DFT results

When substitutional Zr on an Al site near the amorphous ZrO2/amorphous Al2O3 interface (5.0 Å into the amorphous Al2O3 from interface 1, at a site bonded to 5 O) is calculated with hybrid DFT (HSE06) (remark: one site in one model; shallow levels aren't counted), the stable charge q between the valence and conduction band edges of a-ZrO2 is 1 e. We ran r2SCAN+rVV10 on S/CoSi2(111) (Si-Co-Si trilayer termination) at 8.2 S nm⁻², from the clean surface (1.10 nm² cell) (remark: a rebuilt layer, which a real surface needn't reach) and found that its average Bader charge on added S atoms coordinated to 2 Si is -1.29 e and its mean bonded S-Si interatomic distance, added S attached to 2 Si is 2.163 angstrom.